DFT results

At the PET-MAD-S 1.6 (machine-learned potential) level, Ag₃Zr₆Ti₂Hf [No. 65] (remark: doubtful: it relaxed to a cell whose proportions differ from the given one's by over 8%) shows a formation energy per atom of 0.00 eV/atom.
At the DFT-LDA level, TiNbSi [No. 139] shows a DOS near EF (about ±0.4 eV) of 0.666 states/eV per atom.
At the HSE06 hybrid DFT level, Pd₂LaCaAs₂ [No. 12] shows a DOS near EF (about ±0.4 eV) of 0.237 states/eV per atom.
At the HSE06 hybrid DFT level, Ga₂InAlS₄Se₂ [No. 1] shows a calculated electronic band gap of 1.66 eV.